DFT results

- ordered PbS₀.₂₅Se₀.₅Te₀.₂₅ in P4/mmm, +1% biaxial strain in the (001) plane: DFT (LDA) lowest optical phonon at the zone centre (negative if imaginary) -63.73 cm⁻¹
- YZnAsO in R3̄m: DFT (PBEsol) lowest optical phonon at the zone centre (negative if imaginary) 65.14 cm⁻¹
- cadmium aluminum selenide in Cccm: hybrid DFT (HSE06) lowest optical phonon at the zone centre (negative if imaginary) -63.07 cm⁻¹
- Cd3Hg3Se2Te4 in Cm, +2.4% uniaxial strain along [010], other dimensions held: Stillinger-Weber (force field) lowest optical phonon at the zone centre (negative if imaginary) 40.81 cm⁻¹
- Hf₄GaSi in I422: MACE-MPA-0 (machine-learned potential) lowest optical phonon at the zone centre (negative if imaginary) 74.81 cm⁻¹
- A15 Nb₃Au: DFT (PBEsol) lowest optical phonon at the zone centre (negative if imaginary) 83.67 cm⁻¹
- Nb₂CuCS₂ in P3m1, -1.5% biaxial strain in the (11-20) plane: hybrid DFT (HSE06) lowest optical phonon at the zone centre (negative if imaginary) 93.72 cm⁻¹
- Cs₄In₄PoTe₃ in I4mm: DFT (r2SCAN) lowest optical phonon at the zone centre (negative if imaginary) -32.45 cm⁻¹